[r²SCAN+rVV10] tricarbonyl(2,3-dimethylbutadiene)ruthenium adsorbed on Mo(110), with half a layer of O in threefold hollows (2×1), molecularly adsorbed at 0.89 per nm² (remark: at best metastable, as a reacted form is lower in r2SCAN+rVV10): length of the shortest adsorbate-to-surface C-Mo bond = 2.17 Å, length of the shortest adsorbate-to-surface O-Mo bond = 2.13 Å, largest Δr(C–O) upon adsorption = 0.182 Å, largest Δr(Ru–C) upon adsorption = 0.117 Å, largest change in C–C bond distance upon adsorption = -0.034 Å